ScHSSe (space group Cmc21), +1% (010) biaxial strain by DFT (LDA) → mean electron mass 1.01 m_e
RuRhNiCo (space group Cmm2) by DFT-PBEsol → volume 12.4 Å³/atom
MgFeSn2O6 (space group R3) by DFT-HSE06 → calculated band gap 0.00 eV
TaNb2W5 (space group Amm2) by DFT-PBEsol → energy of formation -0.08 eV/atom
Ag2ZnSiSTe3 (space group Cm) by PET-MAD-S 1.6 (machine-learned potential) → bulk modulus 48 GPa
cubic perovskite TlNiF3 by PBEsol+U → calculated band gap 2.92 eV
LaAuZnAs2 (space group P3m1) by DFT-r2SCAN → density of states within about 0.2 eV of the Fermi level 0.047 states/eV per atom
Mg2HgZnS4 (space group Cm) by DD-RSH-CAM → calculated band gap 2.95 eV